Computed values

[PBEsol] α-cristobalite SiO₂(101) surface with 4.9 single silanol groups per nm², band of the Si-O stretch of OH bonded to Hf and Si (one mode per cell) at the reacting site after the step Ge-O-H* + Hf(NMe2)4 → Ge-O-Hf(NMe2)3* + HNMe2 (earlier: GeCl4 binds at O-H and loses Cl as HCl, then H2O replaces the grafted group's Cl with OH, releasing HCl (three times)), cell area 1.6 nm² (remark: not checked against measurements; the product may have lower forms; rough, from few k-points): infrared intensity (per cell, summed over both in-plane directions) = 81 km/mol